DFT results

Task: estimate the r2SCAN+rVV10 and r2SCAN result for Ba2ZnP2 [Cmc21].
Answer: largest longitudinal piezoelectric stress constant 0.52 C m⁻², maximum d33 over all directions 23.8 pC/N, largest piezoelectric shear constant d 42.5 pC/N, magnitude of dh 1.3 pC/N, highest longitudinal piezoelectric coefficient g 140 mV m/N and largest electromechanical coupling k_t² 2.8 %